Simulation summary

* ScRuH$_3$ (scandium ruthenium hydride) (space group Cmc2$_1$): DFT-r2SCAN effective mass of electrons 0.65 m_0
* C$_{16}$H$_{28}$Cl$_2$N$_4$PdS$_2$ (space group P-1): r²SCAN+rVV10 shifted to the HSE06 gap RI (long-wavelength limit) 1.72, high-frequency dielectric constant 2.95, index of refraction at 589 nm 1.75, zero-frequency electronic birefringence Δn(0) 0.095, birefringence (λ = 589 nm) 0.099, Abbe number V$_d$ 36
* Ba-Ca-La-Au compound BaCa$_2$LaAu$_4$ (space group R-3m): DFT-r2SCAN absorptive part of the interband relative permittivity at 0.5 eV 51, absorptive part of the interband relative permittivity at 0.75 eV 37, absorptive part of the interband relative permittivity at 1 eV 23, absorptive part of the interband relative permittivity at 1.25 eV 19, absorptive part of the interband relative permittivity at 1.5 eV 13, absorptive part of the interband relative permittivity at 2 eV 6.2
* Ti$_4$AsSe$_5$ (space group C2/m): DFT-r2SCAN resistivity–mean free path product along the worst axis 56.7 ×10⁻¹⁶ Ω m²